B-doped diamond (C) grown at 900 °C with a dopant concentration of 10^18.8 cm⁻³ was studied in VASP (PBEsol) (remark: in holes, at the solubility limit), where its log10 of the doping limit per cubic centimeter equals 17.50.

Within VASP (PBEsol), BP, doped with 10^18.5 cm⁻³ Be, grown at 1100 °C with anion share 1 (remark: in holes, at the solubility limit) is found to have a log10 of the doping limit per cubic centimeter of 18.55.

Within HSE (33% exact exchange) defect energies in mass action, GaP containing 10^17.05 Zn atoms/cm³, grown at 800 °C and anion richness 0.7 (0 = anion-poor, 1 = anion-rich) (remark: in holes, at the solubility limit) is found to have a log10 of the doping limit per cubic centimeter of 18.84.

GaSb, doped with 10^18.87 cm⁻³ Be, grown at 400 °C with anion share 0.8 was studied in VASP (PBEsol with hybrid band edges) (remark: in holes, at the solubility limit), where its log10 of the doping limit per cubic centimeter equals 19.50.

Within our DFT code (r2SCAN), ZnSe containing 10^19.5 Li atoms/cm³, grown at 1000 °C and anion richness 0.8 (0 = anion-poor, 1 = anion-rich) (remark: in holes, at the solubility limit) is found to have a log10 of the doping limit per cubic centimeter of 19.76.

Within VASP (PBEsol with hybrid band edges), WSe2, doped with 10^17.1 cm⁻³ As, grown at 1100 °C with anion share 0.3 and 10^−3.5 bar of hydrogen, annealed at 425 °C (remark: in holes, at the solubility limit) is found to have a log10 of the doping limit per cubic centimeter of 18.44.

gallium-doped germanium with a dopant concentration of 10^20.35 cm⁻³, grown at 900 °C under a hydrogen partial pressure of 10^−3.5 bar was studied in VASP (PBEsol with hybrid band edges) (remark: in holes, at the solubility limit), where its log10 of the doping limit per cubic centimeter equals 20.67.

Within VASP (PBEsol with hybrid band edges), ZnTe containing 10^18.3 Li atoms/cm³, grown at 925 °C and anion richness 1 (0 = anion-poor, 1 = anion-rich) (remark: in holes, at the solubility limit) is found to have a log10 of the doping limit per cubic centimeter of 18.77.

Within VASP (PBEsol with hybrid band edges), GaAs, doped with 10^20.4 cm⁻³ Be, grown at 900 °C with anion share 0.8 (remark: in holes, at the solubility limit) is found to have a log10 of the doping limit per cubic centimeter of 20.16.

CuScO2, doped with 10^19.85 cm⁻³ Mg, grown at 1100 °C with anion share 0.7 and copper share 1 was studied in VASP (PBEsol with hybrid band edges) (remark: in holes, at the solubility limit), where its log10 of the doping limit per cubic centimeter equals 18.96.

Within VASP (PBEsol), GaSb containing 10^19 Zn atoms/cm³, grown at 450 °C and anion richness 0.5 (0 = anion-poor, 1 = anion-rich) (remark: in holes, at the solubility limit) is found to have a log10 of the doping limit per cubic centimeter of 20.52.

a 4H-SiC crystal grown at 1900 °C (anion share 1) with Al incorporated at 10^18.95 cm⁻³ was studied in HSE06 defect energies in mass action (remark: in holes, at the solubility limit), where its log10 of the doping limit per cubic centimeter equals 18.85.